{"compound": "InGaZnO4 (IGZO)", "space_group": "#10", "system": "In vacancy, Ga and Zn ordered in rows, charge 0, spin 1/2, on the In site with 6 O at a mean 2.19 Å, about C1 symmetry, nucleus: Zn with 5 O at 1.92 to 2.22 Å, 2.99 Å from the atom with the most spin", "method": "r2SCAN on HSE06 geometries", "remark": "the state is in doubt", "⁶⁷Zn quadrupolar coupling constant C_Q [MHz]": 22.5, "atomic spin population (Voronoi partitioning) [electrons]": 0.003}
{"compound": "wurtzite zinc(II) oxide", "system": "Ag dopant on a Zn site, charge +1, spin 1, about Cs symmetry, nucleus: Zn with 4 O at 1.95 to 1.99 Å, 3.17 Å from the atom with the most spin, mean of 2 alike", "method": "DD-PBE0 on HSE06 geometries", "⁶⁷Zn quadrupolar coupling constant C_Q [MHz]": 7.96, "atomic spin population (Voronoi partitioning) [electrons]": 0.007}